First-principles data

compound & space group & case & method & magnetic moment per atom [μ_B/atom] & experimental value \\
\hline
VGeO4 & Pmmn & - & GGA-PBEsol & 0.17 & - \\
cubic Mn3Ga & Fm-3m & at 1.5 GPa & HSE & 1.00 & Mn3Ga (cubic D0_3, Fm-3m): saturation moment per atom 0.133 μB (film, 300 K, on V-buffered MgO, possible atomic disorder) \\
MnRu2Ga & R-3m & +0.75% biaxial strain in the (10-10) plane & HSE & 0.00 & - \\
Cr$_{2}$TaWN$_{4}$ & P3 & - & r²SCAN & 0.32 & - \\